GGA-PBE predicts that tetragonal Ta2CoC2 (space group P4/mnc) has a unit-cell parameter a of 5.798 Å and a length of lattice vector c of 6.304 Å.